Crystal & Symmetry & Case & Theory & Remark & Result \\
\hline
tetragonal Si3C & P-4m2 & - & GGA-PBE & - & density of electronic states g(E) within roughly 0.4 eV on either side of the Fermi level 0.142 states/eV per atom \\
Ti2SiGe & Pmmm & Ga substituting for Si, 12.5% Ga & r2SCAN+rVV10 & - & density of electronic states g(E) within roughly 0.4 eV on either side of the Fermi level 0.563 states/eV per atom \\
orthorhombic Ni3Zn3Ge2 & Pmm2 & point defect Si_Ge (site 1 of 2), 12.5% Si-doped & GGA-PBEsol & - & density of electronic states g(E) within roughly 0.4 eV on either side of the Fermi level 0.413 states/eV per atom \\
hexagonal TaMoC2 & P-6m2 & - & vdW-DF-C09 & - & density of electronic states g(E) within roughly 0.4 eV on either side of the Fermi level 0.488 states/eV per atom \\
orthorhombic cobalt ditelluride & Pnnm & - & GGA-PBE & - & density of electronic states g(E) within roughly 0.4 eV on either side of the Fermi level 0.735 states/eV per atom; spin polarization ratio near the Fermi energy 0.26 %; maximum site-projected spin moment 0.249 Bohr magnetons \\
AlB2-type yttrium diboride & P6/mmm & point defect Hf_Y, 1/8 substitution & SCAN & - & density of electronic states g(E) within roughly 0.4 eV on either side of the Fermi level 0.272 states/eV per atom \\
L12 LaTl3 & Pm-3m & Hg substituting for Tl, 1 in 24 & GGA-PBE & doubtful & density of electronic states g(E) within roughly 0.4 eV on either side of the Fermi level 0.496 states/eV per atom \\
tetragonal Nb5Te4 & I4/m & point defect H_i⁰, cell size N_atoms = 27 & GGA-PBEsol & - & density of electronic states g(E) within roughly 0.4 eV on either side of the Fermi level 0.614 states/eV per atom \\
Ni2AuSn & P4/mmm & - & GGA-PBE & - & density of electronic states g(E) within roughly 0.4 eV on either side of the Fermi level 0.600 states/eV per atom \\
PdSe2 & Pa-3 & I substituting for Se, 1 in 16 & GGA-PBE & - & density of electronic states g(E) within roughly 0.4 eV on either side of the Fermi level 0.581 states/eV per atom \\
TiVO4 & Cmmm & neutral Ti vacancy, under +1% of biaxial strain in the (001) plane ({001} on the underlying tetragonal axes), 24-atom cell & LDA & - & density of electronic states g(E) within roughly 0.4 eV on either side of the Fermi level 0.067 states/eV per atom; net spin magnetisation per cell 0.000 Bohr magnetons; maximum site-projected spin moment 0.000 Bohr magnetons \\
orthorhombic HfTi2C3 & Immm & - & GGA-PBE & - & density of electronic states g(E) within roughly 0.4 eV on either side of the Fermi level 0.159 states/eV per atom \\
rhombohedral Cu2SeBr & R3m & point defect Cl_Br, 25% Cl-doped & r2SCAN+rVV10 & - & density of electronic states g(E) within roughly 0.4 eV on either side of the Fermi level 0.535 states/eV per atom \\
trigonal HfTaNbC3 & P3m1 & - & GGA-PBE & - & density of electronic states g(E) within roughly 0.4 eV on either side of the Fermi level 0.292 states/eV per atom \\
A15 Zr3Au & Pm-3n & neutral C interstitial, 32-atom cell & r²SCAN & - & density of electronic states g(E) within roughly 0.4 eV on either side of the Fermi level 0.860 states/eV per atom \\
trigonal PdNiAs & P31m & point defect V_Pd⁰, cell size N_atoms = 27 & GGA-PBE & - & density of electronic states g(E) within roughly 0.4 eV on either side of the Fermi level 0.573 states/eV per atom \\
orthorhombic Zr3NbO8 & Pmm2 & point defect V_O⁰ (site 2 of 6), cell size N_atoms = 24 & LDA & doubtful & density of electronic states g(E) within roughly 0.4 eV on either side of the Fermi level 0.321 states/eV per atom \\
tetragonal HfNbO4 & P-4m2 & point defect Ta_Hf, 1/4 substitution & LDA & doubtful & density of electronic states g(E) within roughly 0.4 eV on either side of the Fermi level 0.626 states/eV per atom \\
Ge5C & P3m1 & neutral He interstitial, 24-atom cell & r²SCAN & - & density of electronic states g(E) within roughly 0.4 eV on either side of the Fermi level 0.086 states/eV per atom \\
C15b Be5Au & - & point defect Si_Be (6-fold site), 20% Si-doped & r2SCAN+D3(BJ) & - & density of electronic states g(E) within roughly 0.4 eV on either side of the Fermi level 0.251 states/eV per atom \\
Nb3Sb & P42/mmc & Pb substituting for Sb, under -2.4% of biaxial strain in the (001) plane, 12.5% Pb & LDA & doubtful & density of electronic states g(E) within roughly 0.4 eV on either side of the Fermi level 0.602 states/eV per atom \\
monoclinic Pt3Ni5Si8 & Pm & point defect Pd_Ni (site 2 of 5), 20% Pd-doped & GGA-PBEsol & - & density of electronic states g(E) within roughly 0.4 eV on either side of the Fermi level 0.299 states/eV per atom \\
Ti2AlC MAX phase & - & - & GGA-PBE & - & density of electronic states g(E) within roughly 0.4 eV on either side of the Fermi level 0.393 states/eV per atom \\
orthorhombic ordered Ba0.5Ca0.5Al2 & Pmmm & point defect Al_i⁰, cell size N_atoms = 24 & GGA-PBE & - & density of electronic states g(E) within roughly 0.4 eV on either side of the Fermi level 0.530 states/eV per atom \\
ZrSnSTe3 & - & sheet & LDA & - & density of electronic states g(E) within roughly 0.4 eV on either side of the Fermi level 0.321 states/eV per atom \\
cubic Ag3Zn & Pm-3m & point defect V_Ag⁰, cell size N_atoms = 32 & GGA-PBE & - & density of electronic states g(E) within roughly 0.4 eV on either side of the Fermi level 0.275 states/eV per atom \\
cubic copper(II) aluminate (CuAl2O4) & Fd-3m & - & GGA-PBEsol & doubtful & density of electronic states g(E) within roughly 0.4 eV on either side of the Fermi level 0.449 states/eV per atom; spin polarization ratio near the Fermi energy -76.06 % \\
trigonal InGa2PSb2 & P3m1 & point defect Ga_Sb⁰ (next to 3 Ga and 1 In), cell size N_atoms = 24 & WC & - & density of electronic states g(E) within roughly 0.4 eV on either side of the Fermi level 0.229 states/eV per atom \\
tetragonal TiTaRuCo & P4mm & point defect Ni_Co, 25% Ni-doped & GGA-PBEsol & - & density of electronic states g(E) within roughly 0.4 eV on either side of the Fermi level 0.878 states/eV per atom; spin polarization ratio near the Fermi energy 5.55 %; net spin magnetisation per cell 3.409 Bohr magnetons; maximum site-projected spin moment 1.006 Bohr magnetons \\
Sr2TiNbO6 & I4/m & Na substituting for Sr, 1 in 6 & GGA-PBEsol & - & density of electronic states g(E) within roughly 0.4 eV on either side of the Fermi level 0.176 states/eV per atom \\
monoclinic Co4NiSi10 & C2/m & point defect V_Si⁰ (site 3 of 5), cell size N_atoms = 45 & LDA & - & density of electronic states g(E) within roughly 0.4 eV on either side of the Fermi level 0.331 states/eV per atom \\
cubic rhodium ditelluride (RhTe2) & Pa-3 & point defect I_Te, 1/16 substitution & r²SCAN & - & density of electronic states g(E) within roughly 0.4 eV on either side of the Fermi level 0.595 states/eV per atom \\